Compound; System; Functional; Remark; Pair potential V(r) at r = 1.1 Å [eV]; Pair potential V(r) at r = 1.3 Å [eV]; Pair potential V(r) at r = 1.5 Å [eV]; Pair potential V(r) at r = 1.6 Å [eV]
isolated neutral Fe–Nb atom pair; lowest state found, E(AB) − E(A) − E(B); scalar-relativistic CCSD(T); "not checked against measurements; less sure, as one determinant describes the pair poorly"; 53.77; 15.65; 2.439; -0.091